DFT results

TASK on r2SCAN geometries gives SiGe (F-43m) with Al on 6.25% of the Ge sites (1.5×10²¹ cm⁻³) (ordered alloy, periodic array of neutral dopants, at the undoped r2SCAN lattice, no spin-orbit coupling) (remark: the same calculation in HSE06 missed its lab check) a calculated change in the gap between the host-like VBM and CBM on doping of -0.094 eV.
r2SCAN on HSE06 geometries gives the carbon self-interstitial (C<sub>i</sub>) in diamond (carbon) (charge +1, spin 1/2, about D2 symmetry, nucleus: C with 4 C at 1.51 to 1.55 Å, 2.19 Å from the atom with the most spin, mean of 4 alike) a N↑ − N↓ in the atom's Voronoi cell of 0.002 electrons.
RPBE//rev-vdW-DF2 gives CC(O)CHC(CF<sub>3</sub>)O adsorbed on the Ru (0001) facet (remark: the same calculation in rev-vdW-DF2 missed its lab check) a formation energy referenced to gas-phase CH<sub>4</sub>, H<sub>2</sub>O, HF and H<sub>2</sub> of 10.03 eV.
LAK on r2SCAN geometries gives an O atom (bonded to 1 Ga and 3 Zn at 1.88 to 2.05 Å) in amorphous In-Ga-Zn oxide (In:Ga:Zn = 1:3:6) (defect-free, quenched sample 2) (remark: such values missed their lab check; a learned potential made the glass) an electric quadrupole coupling constant C_Q of the O-17 nucleus of 2.83 MHz.
r2SCAN meta-GGA gives t-phase (P42/nmc) Hf<sub>0.5</sub>Zr<sub>0.5</sub>O<sub>2</sub> with Y and Ge dopants on 6.25% and 3.12% of the cation sites and compensating vacancies on 1.56% of the O sublattice (stress-free, one quasi-random Zr15Hf14Y2GeO63 cell) (remark: not checked against measurements) a mean optical dielectric constant of 4.81.
B3LYP-D4/C-PCM gives the second transition state in the aqueous cleavage of the Si-Si bond of SiH2(OH)-Si(SiH3)(GeH3)2 (a cluster model of SiGe) by OH⁻ (3 further explicit waters, etchant at 1 mol/L, direct path with no adduct; at this point: H transfer) a length of the Si–Si bond to the leaving group of 3.941 Å and a magnitude of the imaginary vibrational frequency of 1585 1/cm.
HSE06 on r2SCAN+rVV10 geometries predicts that polar orthorhombic (Pca21) ZrO2 with Ge on 3.12% of the cation sites (stress-free, one quasi-random Zr31GeO64 cell, uniform polarization reversal with oxygen crossing the cation planes, through Pbcm) has a calculated VBM–CBM gap (at the transition state) of 5.19 eV.
HSE06 at r2SCAN's lattice gives carbon in an interstitial position (C<sub>i</sub>) in monoclinic zirconia (P2<sub>1</sub>/c, monoclinic) (charge +4, C1 symmetry, local vibrational mode: the 3rd highest of 4, mostly of atoms other than the defect's C) (remark: its lab check passed, but had no case like this; the structure may be metastable in r2SCAN) a harmonic vibrational wavenumber of 1123 1/cm.
r2SCAN+rVV10 predicts that the band of the symmetric Si-H stretch of SiH2 bonded to C and Ge (one mode per cell) at the reacting site after the step SiH3CH3(g) → SiH2CH3* + H* (at neighbouring atoms of two dimers in one row (bare Si and bare Ge)) on (2×1) reconstruction of clean Si(001) (2.4 nm² cell) (remark: the product may have lower forms) has a ⟨d⟩ of the stretching bonds of 1.485 Å and a longitudinal interatomic force constant (Cartesian IFC) of the bond of 16.6 eV/Å².
ωB97M-V/C-PCM//B3LYP-D4 gives the aqueous reaction HF + H10N6OSi4 (SMILES O[Si]12N[SiH]3N[SiH](N[SiH](N3)N1)N2) → H11FN6OSi4 (SMILES N[SiH]1N[SiH]2N[SiH](N1)N[Si](O)(F)N2) (undissociated molecules at 1 mol/L in pure water, no explicit solvent) (remark: checked against only a few measurements) a change in Gibbs energy on reaction at 25 °C of -122.8 kJ mol⁻¹.
scalar-relativistic ωB97M-V gives a free pair of neutral argon and yttrium atoms (lowest electronic state found, head-on collision, by centre-of-mass energy) (remark: not checked against measurements) a r<sub>min</sub>(E = 1000 eV) of 0.546 Å and a r<sub>min</sub>(E = 3000 eV) of 0.3734 Å.
RPBE//rev-vdW-DF2 predicts that CH2C adsorbed on Si-terminated C54-TiSi2(111) (remark: the same calculation in rev-vdW-DF2 missed its lab check) has a ΔE<sub>form</sub> (ref. CH<sub>4</sub>(g) and H<sub>2</sub>(g)) of 3.02 eV.